{"formula": "Ga6P2As3Sb", "sg": "Pmm2", "case": "substitutional magnesium on the gallium site (site 1 of 4), 1 in every 12 substituted", "xc": "r²SCAN", "lattice constant a [Å]": 3.965, "lattice constant b [Å]": 12.16, "lattice constant c [Å]": 5.734, "mean distance from the doped site to its 4 nearest neighbours [Å]": 2.567, "change in volume per atom [%]": 1.120}
{"formula": "Sc5CN4", "sg": "I4/m", "xc": "r²SCAN", "lattice constant a [Å]": 7.189, "lattice constant c [Å]": 4.508, "density [g/cm³]": 4.174, "mean distance to the nearest neighbour [Å]": 2.232, "shortest distance between two atoms [Å]": 2.227}
{"formula": "NbW6Mo", "sg": "Cmmm", "case": "Cr substituting for W (site 2 of 3), 1 in 24", "xc": "r²SCAN", "lattice constant a [Å]": 6.339, "lattice constant b [Å]": 8.980, "lattice constant c [Å]": 4.488, "mean distance from the doped site to its 8 nearest neighbours [Å]": 2.722, "change in volume per atom [%]": -0.725}
{"formula": "K4OBr2", "sg": "I4/mmm", "case": "substitutional selenium on the bromine site, 1 in every 10 substituted", "xc": "r²SCAN", "lattice constant a [Å]": 5.109, "lattice constant c [Å]": 16.57, "mean distance from the doped site to its 9 nearest neighbours [Å]": 3.369, "change in volume per atom [%]": -0.959}
{"formula": "SnTiO3", "sg": "Pm", "case": "substitutional silver on the tin site, 1 in every 6 substituted", "xc": "r²SCAN", "lattice constant a [Å]": 3.771, "lattice constant b [Å]": 3.762, "lattice constant c [Å]": 4.581, "mean distance from the doped site to its 4 nearest neighbours [Å]": 2.566, "change in volume per atom [%]": -1.675}
{"formula": "Y4C5", "sg": "Pbam", "xc": "r²SCAN", "lattice constant a [Å]": 6.595, "lattice constant b [Å]": 11.97, "lattice constant c [Å]": 3.670}
{"formula": "Ba2Sr2PdAu3", "sg": "Pmm2", "xc": "r²SCAN", "lattice constant a [Å]": 4.398, "lattice constant b [Å]": 4.741, "lattice constant c [Å]": 11.90, "density [g/cm³]": 7.679, "mean distance to the nearest neighbour [Å]": 3.132, "mean distance from Sr to its 7 nearest neighbours [Å]": 3.329}
{"formula": "HfZr2S6", "sg": "R-3", "case": "substitutional tin on the hafnium site, 1 in every 4 substituted", "xc": "r²SCAN+D3(BJ)", "lattice constant a [Å]": 6.343, "lattice constant c [Å]": 17.60, "mean distance from the doped site to its 6 nearest neighbours [Å]": 2.566, "change in volume per atom [%]": 0.468}
{"formula": "Rh2B", "sg": "Pnma", "xc": "r²SCAN", "lattice constant a [Å]": 5.290, "lattice constant b [Å]": 3.815, "lattice constant c [Å]": 6.819, "density [g/cm³]": 10.46, "mean distance to the nearest neighbour [Å]": 2.080, "shortest distance between two atoms [Å]": 2.080}
{"formula": "LaAl2Si2", "sg": "P-3m1", "xc": "r²SCAN", "lattice constant a [Å]": 4.228, "lattice constant c [Å]": 7.041}
{"formula": "huanzalaite (MgWO4)", "case": "substitutional silver on the magnesium site, 1 in every 4 substituted", "xc": "r²SCAN", "lattice constant a [Å]": 4.742, "lattice constant b [Å]": 5.786, "lattice constant c [Å]": 4.948, "mean distance from the doped site to its 6 nearest neighbours [Å]": 2.219, "change in volume per atom [%]": 3.514}
{"formula": "Sc3MnS6", "sg": "R3", "case": "Y substituting for Sc (site 1 of 3), 1 in 9", "xc": "r²SCAN", "lattice constant a [Å]": 6.411, "lattice constant c [Å]": 17.44, "mean distance from the doped site to its 6 nearest neighbours [Å]": 2.710, "change in volume per atom [%]": 1.607}
{"formula": "Rb2Cu2HfTe4", "sg": "C2/m", "case": "substitutional arsenic on the tellurium site (3-fold site), with 4.17% arsenic", "xc": "r²SCAN", "lattice constant a [Å]": 15.70, "lattice constant b [Å]": 4.196, "lattice constant c [Å]": 8.577, "mean distance from the doped site to its 3 nearest neighbours [Å]": 2.544, "change in volume per atom [%]": -0.587}
{"formula": "Na3Ca3AlP4", "sg": "P63mc", "case": "substitutional silicon on the phosphorus site (4-fold site), 1 in every 16 substituted", "xc": "r²SCAN", "lattice constant a [Å]": 9.167, "lattice constant c [Å]": 7.065, "mean distance from the doped site to its nearest neighbour [Å]": 2.487, "change in volume per atom [%]": 0.786}
{"formula": "Pt3In7", "sg": "Im-3m", "case": "substitutional titanium on the indium site (4-fold site), 1 in every 28 substituted", "xc": "r²SCAN", "lattice constant a [Å]": 9.485, "mean distance from the doped site to its 4 nearest neighbours [Å]": 2.694, "change in volume per atom [%]": -0.597}
{"formula": "BaPtGe3", "sg": "I4mm", "case": "substitutional palladium on the platinum site, 1 in every 5 substituted", "xc": "r²SCAN", "lattice constant a [Å]": 4.594, "lattice constant c [Å]": 10.28, "mean distance from the doped site to its 5 nearest neighbours [Å]": 2.565, "change in volume per atom [%]": 0.144}